Computed values

With transition-state theory on rev-vdW-DF2//r2SCAN+rVV10, we obtain for the reaction SiCl4 → SiCl3* + Cl* on buckled-dimer p(2×2) phase of the clean Si₀.₅Ge₀.₅ (100) face (1.22 nm² slab cell, gas phase at 10 Pa) (remark: this method missed its lab check on sticking probabilities; a lower path may exist; one random arrangement of the alloy; the saddle covers only part of the step) an Ea(from adsorbed state, 250 °C) in the Arrhenius rate law of 0.40 eV.
With transition-state theory on rev-vdW-DF2//r2SCAN+rVV10, we obtain for the reaction MoO2Cl2 → MoO2Cl* + Cl* at a full inhibitor layer of aniline (bound by aniline + OH* → C6H6N* + H2O; 3.6 per nm²), less one molecule per cell, on model of the native oxide film on cobalt, wurtzite CoO(0001) with bridging OH at a surface density of 5.7 nm⁻² (1.40 nm² slab cell, gas phase at 10 Pa) (remark: not checked against measurements; from a constrained structure, not a true saddle; its electronic state is in doubt; other bonds change too; the constraint may raise the top; this method nearly closes the oxide's gap; with estimated vibrations) a common logarithm of the net per-site reaction rate in s⁻¹ at 250 °C, competition from other reactions ignored of 4.2, a common logarithm of the net per-site reaction rate in s⁻¹ at 400 °C, competition from other reactions ignored of 4.1 and a common logarithm of the net per-site reaction rate in s⁻¹ at 550 °C, competition from other reactions ignored of 3.1.